DFT results

Calculations on LuScInF7 (space group Immm, orthorhombic) with r²SCAN yield an average distance between Lu and its 7 nearest neighbours of 2.183 angstrom. Calculations on Lu3ScIn2F14 (space group Imm2, orthorhombic) with r²SCAN yield an average distance between Lu and its 7 nearest neighbours of 2.184 angstrom.